Simulation summary

Calculations on Ni2Ge3O8 in C2/m with LDA+U, by the generalised Bloch theorem yield a gain of a spin spiral over the lowest collinear order, by the generalised Bloch theorem of 0.3 meV per magnetic atom and a period of the spin spiral, by the generalised Bloch theorem of 16 Å.